First-principles data

| formula | space group | functional | remark | net magnetization [μB per atom] |
|---|---|---|---|---|
| MoSi12As6 | R-3 | DFT (r2SCAN) | - | 0.00 |
| Tl2CdSnS4 | I-42m, no. 121 | DFT (r2SCAN) | - | 0.00 |
| Ba2MgB2N4 | I-42d, no. 122 | DFT-PBEsol | - | 0.00 |
| TiW3N4 | Pm-3m, no. 221 | DFT (r2SCAN) | - | 0.00 |
| ThAsS | P4/nmm | r2SCAN+rVV10 | - | 0.00 |
| bismuth phosphide | R3m, no. 160 | r2SCAN+rVV10 | - | 0.00 |
| NaAgCu2O4 | P-1, no. 2 | r2SCAN+U | - | 0.00 |
| Sr2PtP2 | Immm, no. 71 | r2SCAN+rVV10 | - | 0.00 |
| Tb3Ge2ReO12 | C2/c, no. 15 | DFT (r2SCAN) | 4f moments left out | 0.00 |
| Na2PdH6 | Fm-3m, no. 225 | HSEsol | - | 0.00 |
| tetragonal lanthanum dicarbide | I4/mmm, no. 139 | rev-vdW-DF2 | - | 0.00 |
| palladinite (palladium oxide) | - | hybrid DFT (HSE06) | - | 0.00 |
| CuAgAsP3 | P21/c, no. 14 | r2SCAN+rVV10 | - | 0.00 |
| PtSn4 | Ccce, no. 68 | DFT (r2SCAN) | - | 0.00 |
| La4COBr2 | P-3m1 | DFT (r2SCAN) | the magnetic order is undecided | 0.07 |
| NiCo2Te4 | Fd-3m | DFT (r2SCAN) | - | 0.00 |
| MgAl2SiN4 | Pnma, no. 62 | r2SCAN+rVV10 | - | 0.00 |
| TaMo | Pm-3m | DFT (r2SCAN) | - | 0.00 |
| barium hexafluoronickelate(IV) | R-3m, no. 166 | r2SCAN+rVV10 | - | 0.00 |
| ZnCN2 | I-42d | r2SCAN+rVV10 | - | 0.00 |
| cubic lithium bismuthide | Fm-3m, no. 225 | r2SCAN+rVV10 | - | 0.00 |
| TlCd4O5 | R-3m, no. 166 | DFT (r2SCAN) | - | 0.00 |
| Rh4Pd6ZnSi5 | Pm, no. 6 | DFT (r2SCAN) | - | 0.00 |
| Zn2Pt3O8 | P4332 | hybrid DFT (HSE06) | - | 0.00 |
| PbSb2O6-type SrSb2O6 | P-31m | DFT (r2SCAN) | - | 0.00 |
| Mo3SiC | Cmcm, no. 63 | DFT (r2SCAN) | - | 0.00 |
| Zn2ZrMo4N8 | P2/c, no. 13 | DFT (r2SCAN) | - | 0.00 |
| ordered CdSe1.5S0.5 | Pm, no. 6 | r2SCAN+rVV10 | - | 0.00 |
| Sc2HfS4 | C2/m | r2SCAN+rVV10 | - | 0.00 |
| strontiofluorite (strontium fluoride) | - | r2SCAN0 | - | 0.00 |
| Cu3TiO4 | P2/m, no. 10 | r2SCAN+U | - | 0.00 |
| Al2WO6 | P6/mcc, no. 192 | r2SCAN0 | - | 0.00 |